First-principles data

Formula; Case; Method; Remark; Energy relative to the Cm structure [meV/atom]
wurtzite GeC; -; DFT-PBEsol; -; -338.5
orthorhombic perovskite LaYO3; initial space group Pna21; DFT-PBEsol; doubtful: it includes the strain energy of another functional's geometry; -18.89